* amorphous InGaZnO4 of low density (5.24 g/cm³), Zn atom (bonded to 4 O; 3.65 Å from the defect) at an O vacancy holding two H (charge 0; as two H on metals; the missing O was bonded to 2 Ga and 1 Zn; nearest metals Zn at 1.7 Å, Ga at 2.0 Å, Ga at 2.7 Å, Zn at 2.8 Å and Zn at 3.5 Å): LAK on r²SCAN geometries (remark: such values missed their lab check; a learned potential made the glass; includes a lasting rearrangement of the glass) ⁶⁷Zn quadrupole coupling constant (C_Q) 34.9 MHz